Calculated properties

MoOCl4* → MoCl4* + O* over Si-terminated tetragonal MoSi2(112) in the presence of 6.5 CH3 per nm² (in-plane cell area 1.24 nm²) was studied in rev-vdW-DF2 (remark: this method missed its lab check on clean surfaces' barriers; the layer has a lower arrangement that the search missed; the saddle has no imaginary mode on a rigid slab; the surface itself rearranges; the layer rearranges into a higher form than its reference, and a lower one may exist; may include a further rebuilding of the surface; any barrier to entering the layer is left out), where its ETS relative to the gas-phase reactant equals 0.05 eV.
Nb on In's site in wurtzite InN in P63mc was studied in DFT (r2SCAN), where its dNN(Nb–N) at q = +2 equals 1.97 angstrom and its off-centre displacement of the Nb atom at charge +2 equals 0.00 angstrom.
Within HSE06 at r²SCAN's lattice, a substitutional Al impurity at the La site neighboring a substitutional Hf impurity at the La site in hexagonal La2O3 (charge -1, C1 symmetry, local vibrational mode: the 2nd highest of 4 found about its light atoms) (remark: its lab check passed, but had no case like this) is found to have a harmonic frequency of 684 cm-1.
Within rev-vdW-DF2, an ordered monolayer of the amine C12H27N (R-NH2 → RNH2*, R = dodecyl) on bare TiC(100) (4.29 molecules per nm², 2 per cell) (remark: this kind of calculation missed its lab check; such tilts were far too large) is found to have an average tail tilt angle from the surface normal of 41 °.
A substitutional B impurity at the Be site in alpha-BeO (total magnetic moment 1 μB for q = -2 and 0 μB for q = -3, metastable configuration at q = -3) was studied in DFT (r2SCAN) (remark: it has rearranged away from the named sites; one charge is never the lowest (negative U); this method missed its lab check), where its (-3/-2) thermodynamic transition level above the valence band edge equals 7.59 eV and its (-3/-2) thermodynamic transition level below the conduction band edge equals 0.97 eV.
Within DFT (r2SCAN), decohesion at a (01-12) layer of interstitial hydrogen atoms in rhombohedral Al2O3 in #167 (corundum-type structure, 4.1 H per nm² or 1 per primitive cell of the plane, neutral cell, cut between atomic planes 1.35 Å apart, with O outermost on both sides, with H in the crystal before cleaving) is found to have a q_Bader(H) of -0.10 e, a d_min(H-Al) of 1.923 angstrom, a H site moment, m(H) of 0.37 Bohr magnetons and an elongation along the sheet normal of 0.06 angstrom.
the gas-phase oxidative addition MoHCp(CO)2 + Si2H6 → MoH(SiH3)2Cp(CO)2 was studied in PW6B95-D3(BJ)//ωB97X-D3(BJ) (remark: the same calculation in ωB97M-V missed its lab check on transition metals' reaction enthalpies), where its ΔrH(298 K) equals -165.7 kJ/mol.
Nb on Zr's site next to Si on Zr's site in monoclinic ZrO2 in P21/c (charge +1) was studied in DFT (r2SCAN) (remark: such values missed their lab check), where its initial-state O 1s core-level shift ΔEB with respect to the perfect crystal for the atom at 2.8 Å from the defect centre equals 0.23 eV, its initial-state O 1s core-level shift ΔEB with respect to the perfect crystal for the atom at 3.1 Å from the defect centre equals 0.36 eV, its initial-state O 1s core-level shift ΔEB with respect to the perfect crystal for the atom at 3.3 Å from the defect centre equals -0.28 eV, its initial-state O 1s core-level shift ΔEB with respect to the perfect crystal for the atom at 3.6 Å from the defect centre equals 0.62 eV, its initial-state O 1s core-level shift ΔEB with respect to the perfect crystal for the atom at 3.7 Å from the defect centre equals 0.07 eV and its initial-state O 1s core-level shift ΔEB with respect to the perfect crystal for the atom at 3.8 Å from the defect centre equals 0.43 eV.
Within B3LYP-D4/C-PCM, the intermediate minimum along the Si-Ge bond cleavage of SiH(GeH3)(OH)-GeH3 (a model cluster of SiGe) by HF with H3O⁺ in aqueous solution (3 further explicit waters, etchant at 1 mol/L, its parts already together, associative path; at this point: adduct) is found to have a Si–Ge_LG distance (LG: leaving group) of 2.394 angstrom, a length of the new Si-F bond of 1.707 angstrom and an angle between the newly bound group and the leaving group at the reaction center of 98 °.
An O atom (neighbours Zn at 1.87 Å (which has 4 O), Ga at 1.91 Å (3 O), Zn at 2.00 Å (4 O), Zn at 2.14 Å (5 O); 2.58 Å from the defect) at an O vacancy holding one H (charge -1; as H on metal; the missing O was bonded to 1 Ga and 3 Zn; nearest metals Zn at 1.7 Å, Ga at 1.9 Å, Zn at 1.9 Å, Zn at 2.0 Å and Zn at 3.5 Å) in amorphous GaZnO_x (Ga/Zn = 1/2) was studied in LAK on r²SCAN geometries (remark: such values missed their lab check; a learned potential made the glass; it may ionize in a larger cell; metals trap two of the electrons, and in HSE06 such forms are almost never as stable as charge +1), where its nuclear quadrupole coupling constant C_Q of ¹⁷O equals -3.09 MHz and its EFG asymmetry parameter η equals 0.81.
Within DFT (r2SCAN), F on O's site in amorphous In-Ga-Zn oxide (In:Ga:Zn = 2:3:1) (at an O site originally bonded to Ga at 1.91 Å, Zn at 1.95 Å, Zn at 1.98 Å, In at 2.20 Å) (remark: a learned potential made the glass; not checked against measurements; one site in one model; one of its charges may have a lower form; the ion has left its site, so it's more like an interstitial near a neutral vacancy; a lower form of another sort isn't counted) is found to have a (-1/+1) thermodynamic transition level below the conduction band edge of -0.64 eV.
Within r²SCAN ΔSCF on r²SCAN+rVV10 geometries, an N atom (in NH2; bonded to 2 H, and to In of the surface) of the adsorbed product of the step NH3 → NH2* + H* (NH3 dissociates at a bond to H) on bare InAs(110) surface (surface concentration Γ = 0.64 nm⁻²) (remark: not checked against measurements; the product may have lower forms) is found to have a ΔEB(N 1s) relative to N bound to 3 H in NH3(g) of -4.09 eV, an initial-state N 1s chemical shift referenced to N bonded to 3 H atoms in the free NH3 molecule of -0.45 eV and a N 1s final-state shift (screening part only) vs. N bonded to 3 H in NH3(g) of -3.64 eV.
Within hybrid DFT (HSE06), a substitutional Y impurity at the Hf site neighboring an interstitial H atom in ferroelectric orthorhombic HfO2 (charge -1, spin 1/2, about C1 symmetry, nucleus: O with 1 H at 1.53 Å, 2 Hf at 2.07 to 2.14 Å and 1 Y at 2.19 Å, 1.53 Å from the atom with the most spin) (remark: this charge is never the stable one; the electron may be partly the host's own) is found to have a l = 1 component of the spin population in the atom's PAW sphere of 0.221 electrons.
Within DFT-LDA, co-substituted antipolar Pbca-HfO2 with Sc at a cation fraction of 6.25% and H at an anion fraction of 3.12% (zero pressure, one Hf30Sc2O62H2 SQS) (remark: not checked against measurements) is found to have a ΔE vs. Pca2_1 of -16.7 meV per formula unit.
An O atom (in C12H10Co2O6; bonded to C; 4.1 Å above the adsorbate-free surface's top heavy atom) of reacted dicobalt hexacarbonyl tert-butylacetylene (rearranged) on bare AlN(10-10) (coverage 0.59 per nm²) was studied in HSE06 ΔSCF on r²SCAN+rVV10 geometries (remark: not checked against measurements; other products may be lower; less sure, as electrons probably drifted into a level that the hole pulls down), where its core-level O 1s binding-energy shift (relative to O bonded to C in gaseous CCTBA) equals -0.31 eV.
Within ωB97M-V/SMD//B3LYP-D4 with no outer waters, [Zn(C6H18N4)(H2O)2]2+ in water (distorted octahedral, singlet, ligand bound by 4 amine N; ligand, in any protonation state: triethylenetetramine) is found to have a WBO_min(Zn–N_amine, ligand) of 0.12, a maximum Wiberg bond index between Zn and ligand amine N of 0.16, a smallest Zn–O(water) Wiberg bond index (WBI) of 0.06 and a max. WBI(Zn–OH2) of 0.08.
Within DLPNO-CCSD(T)/CBS//B3LYP-D4 plus ωB97M-V/SMD solvation, the NH2OH + SiH2(OH)(SiH3) reaction yielding SiH2(OH)(ONH2) + SiH4 in water (1 M in pure H2O, no dissociation, no explicit solvent waters) (remark: checked against only a few measurements) is found to have a G(products) − G(reactants) at 25 °C of -104.2 kJ/mol.
Within r²SCAN+rVV10, a single Si adatom on monolayer 1T-HfSe2 (remark: this method missed its lab check on barriers; may depend on the cell and k-mesh) is found to have a lowest hopping diffusion barrier of 0.573 eV.
Within hybrid DFT (HSE06), an interstitial Rh atom in wurtzite GaN (charge +1, spin 1, about C3v symmetry, nucleus: Ga with 4 N at 1.84 to 2.13 Å and 1 Rh at 2.30 Å, 2.3 Å from the atom with the most spin, mean of 3 alike) (remark: the isotropic part lacks core polarization) is found to have an isotropic hyperfine parameter a(⁶⁹Ga) of -38.2 MHz and an axial hyperfine coupling constant b of ⁶⁹Ga (with A∥ = a + 2b) of 1.42 MHz.
Within rev-vdW-DF2, an ordered monolayer of the thiol C11H24OS (R-SH → RS* + ½ H2, R = 11-hydroxyundecyl) on Ni(111) (clean surface) (coverage 4.81 molecules nm⁻², 1 per surface cell) (remark: this kind of calculation missed its lab check) is found to have a molecular layer thickness, taken as the vertical distance from the uncoated surface's top atom to the layer's top atom, H not counted of 14.0 angstrom.
Within DFT (r2SCAN), beryllium and hafnium co-doped GaN, rocksalt phase, at 12.5% and 12.5% of the cation sites, respectively (zero pressure, one Ga36Be6Hf6N48 SQS) (remark: not checked against measurements) is found to have an a-axis length of 4.278 angstrom.
Within detailed balance with unit sticking on RPBE//rev-vdW-DF2, HfF4 adsorbed on Si-terminated HfSi(210) (axes b < c < a) (remark: the same calculation in rev-vdW-DF2 missed its lab check on binding energies) is found to have a log₁₀ of the desorption rate coefficient in s⁻¹ at 200 °C of 6.8, a log₁₀ of the desorption rate coefficient in s⁻¹ at 300 °C of 8.6 and a log₁₀ of the desorption rate coefficient in s⁻¹ at 400 °C of 9.8.
a rock-salt CaO supercell with 8 of its 16 Ca atoms replaced by Be (space group P1, single quasi-random configuration, relaxed stress-free cell, referred to pseudocubic axes a ≤ b ≤ c) was studied in DFT-LDA (remark: not checked against measurements; the rock-salt cell is probably only metastable; the rock-salt cell is partly reconstructed; includes local shifts around the defects), where its average Ca polar off-centering along a equals 0.147 angstrom, its average Ca polar off-centering along b equals 0.082 angstrom, its mean Ca polar displacement ⟨uc⟩ equals 0.178 angstrom and its ionic polarization calculated from formal charges equals 46.6 μC/cm².
Within r²SCAN ΔSCF, B on Ge's site next to Sb on Si's site in zinc-blende SiGe in F-43m (an ordered alloy, charge 0, atom: B with 3 Si at 2.08 Å and 1 Sb at 2.33 Å, part of the defect) (remark: such values missed their lab check, which had only other elements; one k-point can split like atoms by about 0.3 eV) is found to have a B 1s core-level binding energy shift relative to substitutional B on the Ge site in charge state -1 of 0.62 eV, an initial-state contribution to the B 1s core-level shift relative to substitutional B on the Ge site in charge state -1 of 0.68 eV and a core-hole screening contribution to the B 1s binding-energy shift with respect to substitutional B_Ge with charge -1 of -0.06 eV.